DFT results

Compound & Space group & Case & Method & Remark & Valence band maximum below the vacuum level [eV] & lab value \\
\hline
Al$_5$AsSb$_4$ & Imm2, #44 & (100)-oriented surface, 8.6 Å thick layer & MS-PBEl & - & 5.09 & - \\
Cd$_2$STe & Pmc2$_1$, #26 & (010)-oriented surface, 15.0 Å thick layer & DFT-LDA & - & 5.42 & - \\
HgGa$_2$Po$_4$ & I$\bar{4}$2m, #121 & (101)-oriented surface, 16.5 Å thick layer & HSE06 hybrid DFT & - & 5.09 & - \\
sodium lithium telluride NaLiTe & Pnma, #62 & (010)-oriented surface, 9.1 Å thick layer & GAM & - & 4.43 & - \\
Sr2CN2F2 & P-3m1 & (11-20) surface, 8.0 Å film & GAM & - & 3.95 & - \\
GeO & Pmn2$_1$, #31 & freestanding sheet, 4 layers thick & TASK & - & 5.17 & - \\
thallium indium fluoride TlInF$_3$ & C2/m, #12 & (110)-oriented surface, 4.2 Å thick layer & HSE06 hybrid DFT & - & 7.03 & - \\
BaAgSbSe$_3$ & P2$_1$/m, #11 & (110)-oriented surface, 11.3 Å thick layer & rev-vdW-DF2 & - & 4.45 & - \\
PbCd2STe2 & P3m1 & (11-20) surface, 9.3 Å film & DFT (PBEsol) & - & 5.10 & - \\
NaGeBiTe3 & P3m1 & (11-20) surface, 4.3 Å film & HISS & - & 5.17 & - \\
In2S3 & - & As substituting for S (site 3 of 3) in a sheet, 1 in 12 & r2SCAN+D4 & doubtful & 6.29 & - \\
CuInS2 & R3m & (11-20) surface, 9.7 Å film & DFT-LDA & - & 4.90 & CuInS2 (I-42d): ionisation energy = 5.05 eV \\